First-principles data

Task: estimate the TASK result for a near-interface carbon interstitial in SiO2/4H-SiC(11-20) (interface 2, site 0.7 Å inside 4H-SiC, bonding (1C, 3Si) at +2 and (1C, 3Si) at -2) (remark: one site in one model; includes a wider rearrangement of the stack; the defect moves or rebonds away from this site; its depth differs with its charge; the same calculation in HSE06 missed its lab check).
Answer: +1/0 CTL referenced to the 4H-SiC VBM 1.28 eV